DFT results

[r2SCAN+D4] orthorhombic Li₄Cs₂PSb (Pmm2) (remark: doubtful): εs = 11
[PBEsol] tetragonal GaPt₂Zr₂P (I-42d): bulk modulus = 157 GPa
[PET-MAD-S 1.6 (machine-learned potential)] triclinic ZnK₃F₆ (P-1), +3% biaxial strain parallel to (001): average volume per atom = 16 Å³/atom
[HSE06] rhombohedral Hg₆BeSe₅Te₂ (R3m): computed band-gap energy = 0.0 eV
[SevenNet-l3i5 (machine-learned potential)] antiperovskite Mg3NAs (Pm-3m), at 5 GPa: average volume per atom = 14 Å³/atom
[vdW-DF3-opt2] orthorhombic AgRbH₂I₄ (I222): average volume per atom = 33 Å³/atom
[HSE06] tetragonal InScOSe₂ (P4/nmm): formation enthalpy = -1.8 eV per atom
[MACE-MPA-0+D3(BJ) (machine-learned potential)] tetragonal Ca₂K₂SbAs (P4mm): bulk modulus = 27 GPa
[HSE06] tetragonal Al₃NiLa (I-4m2), keeping the LaNiGa₃ lattice: average DOS within approximately ±0.2 eV of the Fermi level = 0.390 states/eV per atom
[mBEEF] thortveitite-type Ca₂As₂O₇: formation enthalpy = -2.4 eV per atom
[HSE06] monoclinic AlPO₄ (P2/c): formation enthalpy = -2.4 eV per atom; vs lab value: AlPO4 (hexagonal, P3121): formation enthalpy -1734 kJ/mol (298.15 K)
[mTASK] cubic AlAuZr (F-43m): hole conductivity effective mass (directional harmonic mean) = 0.325 m₀
[PBEsol] K2CdSnCl6 (R-3): εs = 15
[HSE06] Hg3SeTe2 (P3m1): computed band-gap energy = 0.0 eV
[TASK] monoclinic SnSi₃Ge₆ (Cm), +2.25% shear deformation between [010] and [100]: computed direct gap Eg,dir = 1.199 eV
[r2SCAN+D3(BJ)] orthorhombic InSbSe₃ (Cmc2₁), +3% uniaxial deformation along [100], cell otherwise fixed: lowest q = 0 optical phonon frequency ν_opt (minus sign if imaginary) = 34.20 cm⁻¹